compound & system & method & remark & core-level Ga 2p3/2 binding energy (from the vacuum level of the adsorbate-free surface, calibrated to one measured line) [eV] \\
\hline
pristine GaN(10$\bar{1}$0) & surface Ga atom (bonded to 3 N, and to O of the adsorbate; level with the adsorbate-free surface's top heavy atom) beside intact adsorbed N2O, θ = 1.01 nm⁻² & PBEsol ΔSCF on r2SCAN+rVV10 geometries & its lab check passed, but had no case like this; its calibration, in a metal, may not carry over & 1121.88 \\